Relaxed structures from a DFT study of these cases:
- an O vacancy with added 2 H near the interface of SiO2 on relaxed Si0.5Ge0.5(001)
- an O vacancy near the interface of SiO2 on relaxed Si0.5Ge0.5(001)

They can include metastable forms and reference structures, such as a clean host or a free molecule. Learned potentials proposed many of the starting structures, and made any amorphous part.

A periodic cell (Ge47H6O71Si89, charge +2), relaxed in r2SCAN:
213
Lattice="11.1006 0 0 0 11.1006 0 0.0499 0.6202 30.3851" pbc="T T T"
O 10.611 5.381 0.148
O 11.002 0.392 0.309
O 5.372 9.194 0.431
O 3.547 10.987 0.425
Ge 6.672 1.155 0.52
Ge 1.757 7.323 0.531
Si 4.735 4.786 0.713
Si 0.979 1.514 0.832
Si 6.639 6.316 0.753
Si 9.964 10.306 0.775
Si 9.555 4.412 0.91
Si 5.869 8.308 1.724
Si 2.739 0.343 1.813
Ge 5.667 2.929 1.914
Si 2.895 5.723 1.909
Ge 0.136 8.584 1.91
Si 8.265 0.155 2.044
Ge 10.964 3.012 2.175
Si 8.242 5.658 2.308
Ge 4.165 1.588 3.288
Si 1.48 4.369 3.321
Ge 4.272 7.171 3.252
Ge 9.774 7.181 3.342
Si 7.015 9.734 3.303
Si 1.565 9.903 3.292
Ge 9.609 1.534 3.499
Si 6.985 4.167 3.538
Ge 5.566 11.174 4.64
Ge 0.073 0.104 4.711
Si 2.821 2.979 4.711
Ge 0.066 5.717 4.719
Ge 5.558 5.664 4.741
Si 2.886 8.529 4.693
Si 8.408 8.513 4.766
Si 8.347 2.911 4.936
Ge 1.472 1.547 6.099
Si 4.154 4.319 6.139
Ge 1.499 7.119 6.092
Ge 7.039 7.061 6.111
Si 4.197 9.869 6.112
Si 9.765 9.864 6.14
Ge 6.958 1.446 6.159
Si 9.769 4.338 6.154
Ge 5.577 2.932 7.509
Ge 0.076 2.958 7.51
Si 2.803 5.681 7.506
Si 8.387 5.667 7.529
Ge 0.078 8.503 7.516
Ge 5.621 8.506 7.483
Si 2.829 11.22 7.495
Si 8.382 11.193 7.522
Ge 4.174 1.525 8.91
Ge 9.75 1.527 8.881
Si 1.468 4.314 8.903
Si 7.02 4.283 8.894
Ge 4.191 7.087 8.868
Ge 9.751 7.082 8.907
Si 7.025 9.845 8.897
Si 1.487 9.861 8.909
Si 8.398 2.928 10.273
Si 2.825 2.955 10.276
Ge 0.052 5.646 10.298
Ge 5.591 5.659 10.256
Si 2.846 8.48 10.286
Si 8.367 8.491 10.27
Ge 0.069 11.223 10.289
Ge 5.623 11.214 10.286
Ge 7.004 7.073 11.65
Si 9.73 9.846 11.632
Ge 7.058 1.53 11.691
Ge 1.487 1.56 11.687
Si 4.175 4.31 11.654
Si 9.739 4.276 11.676
Ge 1.494 7.038 11.69
Si 4.217 9.841 11.657
Ge 5.62 3 13.02
Si 8.356 5.647 13.011
Ge 11.115 8.462 12.99
Si 2.881 11.222 13.014
Ge 0.067 2.967 13.101
Si 2.832 5.599 13.118
Ge 5.592 8.465 13.071
Si 8.426 11.191 13.068
Si 1.443 9.851 14.273
Ge 4.289 1.54 14.399
Si 6.979 4.385 14.447
Ge 9.752 6.969 14.401
Si 7.07 9.787 14.414
Ge 9.773 1.529 14.474
Ge 4.165 7.053 14.495
Si 1.476 4.26 14.572
Si 8.31 2.965 15.738
Si 2.67 8.464 15.719
Si 8.437 8.423 15.798
Ge 0.154 11.186 15.8
Ge 5.763 11.207 15.776
Si 2.85 2.798 15.885
Ge 0.094 5.726 15.958
Ge 5.605 5.728 15.986
Ge 3.807 10.207 16.819
Si 2.08 0.8 17.038
Si 10.243 9.388 16.968
Si 7.139 1.528 17.133
Si 0.88 7.737 17.1
Si 4.199 4.212 17.22
Ge 9.685 4.212 17.243
Si 7.163 7.099 17.311
O 8.392 0.934 18.057
H 10.502 3.228 18.088
H 5.428 8.684 18.078
O 3.236 5.059 18.305
H 4.087 9.741 18.271
Si 5.527 2.659 18.379
O 6.274 8.334 18.463
O 9.832 9.841 18.511
O 1.981 0.684 18.702
Si 8.635 5.806 18.724
O 1.088 7.646 18.76
O 4.45 1.65 19.096
Si 8.954 11.019 19.174
O 0.75 5.152 19.351
Si 2.253 4.587 19.512
O 9.766 6.729 19.46
O 2.183 3.005 19.577
O 6.419 3.396 19.557
Si 2.928 1.589 19.657
Si 0.279 6.654 19.747
O 7.598 10.34 19.791
Si 6.561 9.163 19.953
O 9.828 0.672 20.315
O 7.886 5.285 20.354
O 5.11 9.688 20.414
Si 6.492 4.353 20.814
O 2.776 5.095 20.949
O 5.336 5.445 20.88
H 8.052 6.019 20.978
O 3.767 7.521 20.995
O 7.095 8.039 20.982
O 3.07 1.129 21.181
O 0.589 6.924 21.296
Si 3.953 6.005 21.52
Si 4.217 8.953 21.587
Si 10.323 11.361 21.815
O 2.931 9.783 22.023
O 9.855 9.819 21.965
O 0.81 11.419 22.108
O 6.702 3.538 22.158
Si 2.405 11.299 22.314
Si 6.768 8.052 22.606
O 5.289 8.686 22.796
O 9.56 1.181 22.886
Si 0.314 6.673 22.872
O 6.917 6.498 23.001
O 3.971 5.938 23.119
O 10.876 5.194 23.249
O 10.127 7.564 23.23
Si 9.466 9.01 23.304
O 7.849 8.931 23.386
Si 6.332 3.093 23.698
O 1.655 7.005 23.718
O 2.938 0.605 23.773
O 4.991 2.217 23.782
O 7.517 2.16 24.209
Si 9.088 1.847 24.282
Si 3.008 6.368 24.369
O 9.898 3.203 24.501
O 6.201 4.474 24.533
Si 7.032 5.863 24.519
Si 10.035 4.79 24.588
O 10.021 9.694 24.607
Si 3.951 1.416 24.75
O 8.588 5.518 24.704
O 2.701 5.056 25.229
O 3.799 7.442 25.273
O 3.078 2.505 25.54
O 6.405 6.985 25.504
O 9.321 0.895 25.55
O 4.703 11.568 25.831
O 10.866 5.19 25.897
Si 10.117 10.641 25.884
O 0.594 10.902 26.081
Si 3.149 3.924 26.289
Si 5.077 7.592 26.278
O 5.188 9.148 26.697
O 4.607 4.197 26.918
Si 4.473 10.557 27.103
O 9.485 9.92 27.18
O 2.875 10.364 27.268
O 2.167 3.913 27.54
Si 10.633 5.112 27.495
Si 1.415 10.994 27.474
O 4.903 6.704 27.611
O 9.133 5.624 27.831
O 1.415 1.437 27.886
O 10.82 3.585 28.051
Si 5.161 5.167 28.087
O 6.725 4.774 28.197
O 0.617 6.122 28.157
Si 1.188 2.948 28.365
O 5.019 11.122 28.533
Si 10.162 9.613 28.618
O 0.612 10.12 28.572
Si 7.986 5.437 28.954
O 10.205 8.056 28.98
O 4.445 4.99 29.524
Si 0.249 7.005 29.473
O 7.444 6.823 29.639
H 7.448 2.297 29.674
O 9.337 10.391 29.763
O 1.553 3 29.928
O 8.586 4.463 30.122
Si 5.065 11.263 30.176
H 2.829 8.94 30.377

A periodic cell (Ge47H6O71Si89), relaxed in r2SCAN:
213
Lattice="11.1006 0 0 0 11.1006 0 0.0499 0.6202 30.3851" pbc="T T T"
O 10.561 5.405 0.132
O 11.011 0.411 0.286
O 5.344 9.171 0.43
O 3.521 10.969 0.413
Ge 6.65 1.129 0.506
Ge 1.746 7.306 0.534
Si 4.724 4.778 0.695
Si 9.972 10.318 0.74
Si 0.98 1.537 0.83
Si 6.631 6.303 0.758
Si 9.536 4.407 0.905
Si 5.849 8.288 1.724
Si 2.721 0.329 1.806
Ge 5.645 2.906 1.894
Si 2.883 5.698 1.904
Ge 0.117 8.576 1.893
Si 8.256 0.129 2.02
Ge 10.94 3.004 2.178
Si 8.222 5.633 2.315
Ge 4.154 1.559 3.281
Si 1.466 4.345 3.322
Ge 4.258 7.14 3.252
Ge 9.763 7.158 3.334
Si 7.006 9.708 3.291
Si 1.545 9.884 3.283
Ge 9.589 1.506 3.49
Si 6.963 4.13 3.529
Ge 5.552 11.139 4.636
Si 2.8 2.94 4.707
Ge 5.536 5.62 4.739
Ge 0.05 5.689 4.719
Si 2.861 8.496 4.687
Ge 0.049 11.17 4.709
Si 8.387 8.475 4.76
Si 8.32 2.87 4.931
Ge 1.453 1.505 6.097
Si 4.133 4.272 6.139
Si 9.749 4.293 6.146
Ge 7.022 7.009 6.103
Ge 1.48 7.082 6.097
Si 4.179 9.825 6.107
Si 9.743 9.82 6.139
Ge 6.938 1.402 6.164
Ge 0.05 2.907 7.507
Ge 5.547 2.878 7.516
Si 2.781 5.629 7.505
Si 8.364 5.611 7.527
Ge 5.597 8.444 7.473
Ge 0.048 8.454 7.524
Si 8.356 11.139 7.525
Si 2.804 11.17 7.494
Ge 4.149 1.461 8.917
Ge 9.729 1.467 8.881
Si 6.998 4.223 8.896
Si 1.445 4.258 8.9
Ge 4.174 7.024 8.868
Ge 9.724 7.017 8.912
Si 1.46 9.809 8.913
Si 7 9.771 8.891
Si 2.792 2.89 10.279
Si 8.366 2.85 10.271
Ge 0.029 5.581 10.301
Ge 5.571 5.595 10.265
Si 2.821 8.414 10.279
Si 8.335 8.418 10.28
Ge 5.588 11.121 10.28
Ge 0.035 11.159 10.304
Si 9.7 9.764 11.648
Ge 7.036 1.411 11.669
Ge 1.462 1.49 11.7
Si 4.155 4.234 11.655
Si 9.71 4.202 11.666
Ge 1.474 6.982 11.681
Ge 6.972 7.007 11.676
Si 4.18 9.757 11.675
Ge 5.596 2.865 12.974
Si 8.342 5.567 13.011
Ge 11.096 8.386 13.001
Si 2.838 11.136 13.037
Ge 11.121 2.884 13.102
Si 2.814 5.553 13.106
Ge 5.55 8.392 13.113
Si 8.368 11.073 13.096
Si 1.401 9.776 14.328
Ge 4.283 1.422 14.4
Si 6.952 4.233 14.367
Ge 9.709 6.932 14.406
Ge 9.738 1.409 14.468
Si 1.438 4.217 14.528
Ge 4.138 6.961 14.544
Si 7.031 9.672 14.504
Si 8.296 2.86 15.699
Si 2.795 2.716 15.792
Si 2.647 8.417 15.787
Ge 5.643 5.55 15.882
Ge 0.055 5.661 15.928
Si 8.333 8.217 15.88
Ge 0.068 11.082 15.869
Ge 5.695 11.097 15.871
Si 2.002 0.818 17.042
Ge 3.708 10.175 16.971
Si 7.135 1.461 17.146
Si 4.165 4.103 17.09
Si 0.805 7.689 17.102
Si 10.076 9.308 17.072
Ge 9.724 4.056 17.191
Si 6.961 6.923 17.344
H 10.632 3.031 17.889
O 8.385 0.958 18.127
O 3.178 4.992 18.12
Si 5.49 2.604 18.324
H 6.359 8.618 18.251
H 3.872 9.8 18.445
Si 8.601 5.705 18.495
O 6.469 9.551 18.624
O 9.649 9.816 18.606
O 1.891 0.97 18.703
O 1.076 7.522 18.747
O 4.473 1.557 19.08
O 0.747 5.012 19.322
O 9.737 6.61 19.278
Si 8.986 11.129 19.305
O 6.315 3.429 19.486
Si 2.326 4.668 19.456
Si 2.98 1.633 19.703
Si 0.215 6.513 19.672
O 2.528 3.157 19.906
Si 6.614 9.745 20.199
O 10.12 0.732 20.262
O 7.914 5.204 20.266
O 7.772 10.856 20.365
Si 6.484 4.395 20.721
O 2.798 5.568 20.701
O 5.381 5.53 20.84
H 8.137 5.961 20.835
O 5.198 10.193 20.879
O 4.072 7.793 21.017
O 7.074 8.414 21.066
O 3.068 1.014 21.174
O 0.423 6.818 21.236
Si 4.051 6.237 21.413
Si 4.349 9.171 21.81
Si 10.396 11.425 21.81
O 9.955 9.873 21.986
O 6.654 3.563 22.073
O 2.927 9.766 22.259
O 0.835 11.5 22.278
Si 2.422 11.306 22.395
Si 6.842 8.24 22.669
O 9.536 1.26 22.809
Si 0.258 6.632 22.823
O 3.96 6.023 23.012
O 7.006 6.652 22.975
O 5.361 8.797 23.051
O 10.823 5.162 23.249
O 10.119 7.568 23.229
Si 9.565 9.059 23.317
O 7.957 9.049 23.505
Si 6.308 3.181 23.617
O 1.618 6.962 23.648
O 2.969 0.678 23.829
O 4.973 2.312 23.794
Si 9.045 1.869 24.218
O 7.497 2.264 24.151
Si 2.999 6.37 24.276
O 6.166 4.58 24.419
Si 7.038 5.943 24.451
O 9.892 3.18 24.577
Si 10.007 4.775 24.598
O 10.252 9.688 24.603
O 8.565 5.51 24.72
Si 3.989 1.478 24.777
O 2.719 5.035 25.133
O 3.761 7.418 25.248
O 9.189 0.822 25.43
O 6.397 7.019 25.482
O 3.095 2.511 25.617
O 4.776 0.531 25.842
Si 10.131 10.69 25.836
O 10.857 5.201 25.895
O 0.545 11.163 26.113
Si 5.053 7.61 26.223
Si 3.155 3.974 26.265
O 5.152 9.169 26.639
O 4.616 4.268 26.878
O 9.518 9.938 27.13
Si 4.471 10.584 27.061
O 2.861 10.426 27.164
O 2.186 3.994 27.537
Si 10.637 5.115 27.489
Si 1.431 11.092 27.459
O 4.909 6.758 27.594
O 9.138 5.62 27.84
O 1.542 1.493 27.99
O 10.851 3.591 28.049
Si 5.161 5.222 28.061
O 6.717 4.801 28.19
O 0.613 6.128 28.159
Si 1.241 3.014 28.388
O 0.639 10.16 28.521
O 4.987 11.091 28.526
Si 10.193 9.644 28.568
O 10.23 8.091 28.946
Si 7.984 5.439 28.954
O 4.436 5.024 29.494
Si 0.236 7.015 29.467
O 7.454 6.824 29.649
H 7.419 2.27 29.653
O 9.363 10.422 29.712
O 1.557 3.088 29.965
O 8.571 4.448 30.115
Si 5.039 11.237 30.166
H 2.821 8.915 30.372

A periodic cell (Ge47H6O71Si89), relaxed in r2SCAN:
213
Lattice="11.1006 0 0 0 11.1006 0 0.0499 0.6202 30.3851" pbc="T T T"
O 10.587 5.393 0.148
O 10.984 0.421 0.297
O 5.349 9.203 0.432
O 3.526 11.001 0.419
Ge 6.649 1.173 0.523
Ge 1.738 7.337 0.526
Si 4.72 4.784 0.715
Si 6.622 6.322 0.743
Si 0.961 1.534 0.85
Si 9.95 10.329 0.763
Si 9.54 4.421 0.921
Si 5.853 8.315 1.723
Si 2.721 0.355 1.815
Ge 5.652 2.942 1.929
Si 2.88 5.736 1.9
Ge 0.117 8.604 1.902
Si 8.25 0.172 2.035
Ge 10.945 3.028 2.19
Si 8.222 5.674 2.305
Ge 4.254 7.183 3.245
Ge 4.144 1.603 3.291
Si 1.464 4.391 3.321
Ge 9.755 7.201 3.336
Si 6.997 9.752 3.293
Si 1.546 9.92 3.289
Ge 9.585 1.548 3.504
Si 6.969 4.185 3.543
Ge 5.553 11.194 4.638
Ge 0.056 0.123 4.711
Si 2.802 3.002 4.71
Ge 0.051 5.743 4.717
Ge 5.54 5.684 4.741
Si 2.869 8.546 4.689
Si 8.389 8.538 4.758
Si 8.33 2.93 4.941
Ge 1.45 1.575 6.094
Si 4.132 4.344 6.138
Si 9.752 4.364 6.15
Ge 1.477 7.146 6.095
Ge 7.017 7.091 6.1
Si 4.179 9.892 6.104
Si 9.744 9.887 6.137
Ge 6.935 1.471 6.164
Ge 0.058 2.987 7.509
Ge 5.553 2.962 7.512
Si 2.785 5.709 7.507
Si 8.366 5.703 7.513
Ge 0.054 8.531 7.519
Ge 5.602 8.533 7.476
Si 8.363 11.219 7.523
Si 2.812 11.251 7.482
Ge 4.149 1.55 8.906
Ge 9.729 1.559 8.878
Si 1.447 4.346 8.903
Si 7 4.331 8.879
Ge 4.173 7.121 8.865
Ge 9.72 7.11 8.903
Si 1.469 9.899 8.896
Si 7.003 9.87 8.895
Si 8.376 2.978 10.249
Si 2.806 2.985 10.275
Ge 0.023 5.68 10.29
Ge 5.576 5.702 10.256
Si 2.822 8.519 10.274
Si 8.342 8.518 10.276
Ge 5.601 11.244 10.279
Ge 0.058 11.26 10.283
Ge 7.026 1.593 11.65
Si 4.157 4.349 11.645
Si 9.717 9.884 11.618
Ge 1.466 1.598 11.694
Si 9.711 4.313 11.67
Ge 1.457 7.088 11.666
Ge 6.977 7.11 11.674
Si 4.19 9.874 11.657
Ge 5.617 3.052 13.012
Si 8.334 5.666 13.023
Ge 11.086 8.494 12.995
Si 2.861 11.261 13.024
Si 8.405 11.27 13.001
Ge 0.04 3.01 13.102
Si 2.797 5.656 13.076
Ge 5.552 8.509 13.09
Si 1.418 9.887 14.285
Si 7.091 9.87 14.343
Ge 4.263 1.609 14.389
Ge 9.69 7.034 14.413
Ge 9.75 1.555 14.464
Si 6.943 4.426 14.477
Ge 4.134 7.037 14.491
Si 1.455 4.327 14.554
Si 8.301 2.991 15.728
Si 2.663 8.496 15.719
Ge 5.75 11.253 15.726
Si 8.311 8.448 15.772
Ge 0.13 11.22 15.811
Si 2.82 2.852 15.87
Ge 0.062 5.781 15.934
Ge 5.659 5.856 16.009
Ge 3.89 10.17 16.831
Si 10.145 9.408 16.922
Si 2.117 0.801 16.982
Si 6.24 8.105 16.959
Si 7.137 1.541 17.116
Si 4.233 4.27 17.145
Si 0.828 7.797 17.079
Ge 9.769 4.159 17.228
H 10.706 3.139 17.885
O 8.372 0.95 18.069
Si 5.541 2.709 18.331
O 3.29 5.058 18.305
H 4.085 9.894 18.322
H 7.525 6.18 18.421
O 9.774 9.84 18.487
O 6.595 8.284 18.597
O 2.016 0.712 18.66
O 1.033 7.687 18.749
Si 8.745 5.542 18.911
O 4.477 1.729 19.112
Si 8.926 11.022 19.181
O 0.825 5.17 19.362
O 6.447 3.457 19.514
Si 2.321 4.588 19.508
O 9.787 6.628 19.54
Si 2.949 1.602 19.63
O 2.186 3.013 19.61
Si 0.308 6.654 19.748
Si 6.647 9.131 19.943
O 7.614 10.414 19.912
O 9.875 0.663 20.292
O 5.187 9.666 20.457
O 8.066 5.05 20.583
Si 6.53 4.306 20.842
O 2.88 5.077 20.945
O 5.454 5.475 20.939
O 3.818 7.515 21.058
O 7.196 8.107 21.1
O 3.078 1.108 21.154
H 8.249 5.783 21.201
O 0.645 6.919 21.303
Si 4.038 5.998 21.533
Si 4.297 8.957 21.609
Si 10.34 11.347 21.788
O 2.988 9.771 22.045
O 9.833 9.822 21.99
O 0.826 11.368 22.1
O 6.608 3.422 22.16
Si 2.426 11.275 22.285
Si 6.817 8.088 22.671
O 9.599 1.198 22.863
Si 0.344 6.662 22.866
O 5.324 8.697 22.87
O 4.015 5.894 23.14
O 6.938 6.521 23.072
O 10.164 7.559 23.234
O 10.881 5.188 23.254
Si 9.499 9.006 23.334
O 7.896 8.916 23.535
Si 6.322 3.052 23.719
O 1.679 6.963 23.738
O 2.915 0.607 23.763
O 4.973 2.205 23.867
O 7.518 2.114 24.204
Si 9.096 1.833 24.254
Si 3.037 6.325 24.367
O 9.88 3.2 24.507
O 6.249 4.444 24.546
Si 10.046 4.785 24.593
Si 7.049 5.852 24.555
O 10.15 9.681 24.61
Si 3.916 1.376 24.773
O 8.612 5.525 24.751
O 2.725 5.006 25.225
O 3.805 7.396 25.3
O 9.333 0.873 25.518
O 3.044 2.444 25.602
O 6.412 6.929 25.588
O 4.667 11.506 25.84
O 10.888 5.16 25.907
Si 10.158 10.645 25.874
O 0.616 10.965 26.128
Si 3.15 3.886 26.302
Si 5.069 7.548 26.313
O 5.175 9.103 26.747
O 4.613 4.148 26.93
Si 4.461 10.519 27.127
O 9.505 9.923 27.164
O 2.866 10.327 27.324
Si 10.635 5.095 27.5
Si 1.426 11.003 27.525
O 2.173 3.921 27.561
O 4.865 6.663 27.649
O 9.131 5.6 27.833
O 1.47 1.436 27.971
O 10.83 3.57 28.064
Si 5.151 5.126 28.101
O 6.721 4.756 28.206
O 0.605 6.118 28.166
Si 1.205 2.958 28.399
O 5.017 11.121 28.538
Si 10.152 9.619 28.615
O 0.601 10.125 28.601
Si 7.981 5.427 28.956
O 10.187 8.06 28.968
O 4.439 4.934 29.538
Si 0.231 7.012 29.474
O 7.437 6.818 29.629
H 7.409 2.309 29.662
O 9.321 10.406 29.75
O 1.547 3.046 29.964
O 8.578 4.46 30.129
Si 5.048 11.274 30.182
H 2.808 8.945 30.353

A periodic cell (Ge47H6O71Si89), relaxed in r2SCAN:
213
Lattice="11.1006 0 0 0 11.1006 0 0.0499 0.6202 30.3851" pbc="T T T"
O 10.416 5.524 0.055
O 10.966 0.381 0.315
O 5.354 9.185 0.42
O 3.523 10.974 0.433
Ge 6.643 1.161 0.531
Ge 1.669 7.313 0.459
Si 4.69 4.769 0.71
Si 6.607 6.299 0.728
Si 0.966 1.488 0.829
Si 9.937 10.295 0.808
Si 9.513 4.449 0.88
Si 5.849 8.297 1.714
Si 2.715 0.324 1.828
Ge 5.632 2.93 1.926
Si 2.844 5.739 1.868
Ge 0.108 8.571 1.913
Si 8.238 0.167 2.05
Ge 10.96 3.05 2.113
Si 8.198 5.653 2.305
Ge 4.232 7.176 3.224
Ge 4.133 1.585 3.294
Si 1.456 4.385 3.305
Ge 9.736 7.176 3.339
Si 6.986 9.738 3.296
Si 1.539 9.891 3.294
Ge 9.597 1.575 3.466
Si 6.947 4.168 3.544
Ge 5.543 11.177 4.642
Ge 0.045 0.123 4.691
Si 2.791 2.991 4.703
Ge 0.04 5.722 4.715
Ge 5.516 5.673 4.731
Si 2.863 8.529 4.695
Si 8.378 8.522 4.759
Si 8.329 2.921 4.93
Ge 1.441 1.562 6.089
Si 4.121 4.329 6.137
Ge 1.47 7.125 6.093
Ge 7.002 7.074 6.096
Si 4.172 9.875 6.11
Si 9.737 9.88 6.127
Ge 6.938 1.455 6.157
Si 9.745 4.349 6.152
Ge 5.552 2.946 7.507
Ge 0.05 2.969 7.51
Si 2.776 5.692 7.511
Si 8.357 5.688 7.512
Ge 0.049 8.521 7.512
Ge 5.595 8.516 7.48
Si 2.804 11.238 7.483
Si 8.357 11.202 7.524
Ge 4.146 1.535 8.905
Ge 9.723 1.541 8.881
Si 1.439 4.328 8.908
Si 6.997 4.312 8.882
Ge 4.169 7.102 8.869
Ge 9.714 7.097 8.9
Si 1.463 9.883 8.898
Si 6.996 9.852 8.899
Si 2.805 2.97 10.28
Si 8.372 2.957 10.256
Ge 5.577 5.684 10.261
Ge 11.114 5.662 10.294
Si 2.82 8.503 10.276
Si 8.338 8.501 10.28
Ge 0.052 11.244 10.287
Ge 5.593 11.226 10.285
Si 9.71 9.869 11.623
Ge 1.463 1.583 11.697
Ge 7.02 1.572 11.659
Si 4.163 4.33 11.652
Si 9.705 4.29 11.682
Ge 1.458 7.067 11.663
Ge 6.98 7.089 11.683
Si 4.184 9.855 11.669
Ge 5.619 3.033 13.028
Si 8.325 5.637 13.042
Ge 11.085 8.474 12.986
Si 2.853 11.248 13.033
Si 8.397 11.249 13.016
Ge 0.042 2.989 13.116
Si 2.804 5.641 13.077
Ge 5.555 8.487 13.1
Si 1.402 9.87 14.285
Ge 4.267 1.585 14.403
Ge 9.711 7.005 14.405
Si 7.086 9.846 14.369
Ge 9.73 1.545 14.477
Si 6.945 4.39 14.512
Ge 4.144 7.013 14.502
Si 1.472 4.313 14.554
Si 2.682 8.499 15.702
Si 8.336 2.994 15.783
Si 8.324 8.399 15.768
Ge 0.1 11.197 15.817
Ge 5.746 11.232 15.757
Si 2.831 2.841 15.883
Ge 0.08 5.752 15.928
Ge 5.652 5.823 16.046
Si 10.143 9.36 16.923
Ge 3.846 10.194 16.851
Si 2.067 0.807 16.978
Si 0.865 7.775 17.041
Si 6.267 8.067 16.972
Si 7.138 1.527 17.142
Si 4.217 4.256 17.211
Ge 9.76 4.236 17.292
H 10.697 3.199 17.947
O 8.371 0.851 18.058
O 3.194 5.027 18.327
H 4.037 9.873 18.333
Si 5.509 2.655 18.398
O 9.703 9.682 18.536
O 6.619 8.347 18.591
O 1.888 0.734 18.651
Si 8.367 5.732 18.669
O 1.125 7.701 18.724
O 4.356 1.663 19.021
Si 8.916 10.955 19.199
H 9.509 7.786 19.345
O 9.797 6.85 19.422
O 0.776 5.225 19.535
Si 2.859 1.584 19.619
Si 2.279 4.585 19.58
O 2.114 3.011 19.69
O 6.351 3.214 19.704
Si 0.375 6.76 19.775
Si 6.628 9.127 19.974
O 7.616 10.4 19.99
O 9.925 0.599 20.257
O 5.166 9.646 20.48
O 8.158 4.867 20.553
Si 6.626 4.208 20.908
O 5.526 5.369 20.93
H 8.902 4.398 20.96
O 2.909 5.074 20.985
O 3.038 1.044 21.121
O 3.911 7.445 21.138
O 7.171 8.057 21.089
O 0.554 7.177 21.316
Si 4.141 5.911 21.568
Si 4.329 8.916 21.661
Si 10.357 11.329 21.78
O 9.746 9.847 22.015
O 3.008 9.716 22.088
O 0.836 11.264 22.132
O 6.769 3.416 22.288
Si 2.446 11.225 22.292
Si 6.818 7.971 22.661
O 9.685 1.275 22.806
Si 0.479 6.912 22.918
O 5.379 8.698 22.903
O 6.793 6.424 23.112
O 4.138 5.742 23.177
O 10.922 5.476 23.256
Si 9.49 9.117 23.429
O 7.963 8.657 23.54
O 1.923 7.03 23.608
O 10.591 7.972 23.596
O 2.983 0.625 23.732
Si 6.464 2.998 23.83
O 5.05 2.249 23.942
O 9.592 3.505 24.042
Si 9.186 1.967 24.175
O 7.574 1.916 24.275
Si 3.156 6.293 24.349
Si 10.021 4.968 24.509
Si 7.106 5.877 24.611
O 9.666 10.129 24.627
O 6.533 4.361 24.713
Si 3.951 1.398 24.775
O 8.71 5.873 24.759
O 2.676 5.035 25.222
O 3.9 7.362 25.298
O 9.809 1.363 25.543
O 3.038 2.464 25.56
O 6.459 6.911 25.676
O 10.845 4.949 25.885
Si 10.181 10.926 25.892
O 4.661 11.519 25.861
O 0.679 10.75 26.047
Si 3.109 3.899 26.279
Si 5.116 7.546 26.357
O 5.215 9.11 26.763
O 4.565 4.189 26.91
Si 4.485 10.517 27.14
O 9.476 10.321 27.218
O 2.897 10.282 27.348
O 2.121 3.899 27.529
Si 10.582 5.004 27.48
Si 1.446 10.94 27.467
O 4.862 6.681 27.699
O 1.411 1.408 27.787
O 9.075 5.516 27.791
O 10.797 3.515 28.118
Si 5.109 5.126 28.112
O 0.529 6.075 28.108
O 6.666 4.715 28.228
Si 1.184 2.891 28.352
O 5.028 11.134 28.548
Si 10.135 9.721 28.577
O 0.604 10.166 28.606
O 10.17 8.12 28.706
Si 7.946 5.384 28.945
Si 0.137 7.054 29.35
O 4.383 4.913 29.538
O 7.427 6.788 29.614
H 7.403 2.283 29.665
O 9.311 10.342 29.81
O 1.597 2.897 29.9
O 8.549 4.428 30.123
Si 5.049 11.265 30.193
H 2.752 8.926 30.315
